1. B4 zinc oxide, N-vacancy pair (N_O–V_Zn), charge -2, spin 1/2, about Cs symmetry, nucleus: Zn with 1 N at 1.91 Å and 3 O at 1.96 to 2.03 Å, 1.91 Å from the atom with the most spin: DD-PBE0 on HSE06 geometries ⁶⁷Zn electric quadrupole coupling e²qQ/h -23.9 MHz, spin density integrated over the atom's Voronoi cell 0.015 electrons